Simulation summary

crystal  space group  case  method  remark  result
Mo4SeTe7  Cm  biaxially strained by -2.4% in the (100) plane  LDA  doubtful  electron effective mass m* 0.47 m₀
Pd4W  I4/m  -  r2SCAN  -  volumetric mass density 13.61 g/cc; ⟨d_NN⟩ 2.718 Å; a 6.224 Å; unit-cell edge length c 3.839 Å; mean bond length between the Pd site and its 12 nearest neighbours 2.764 Å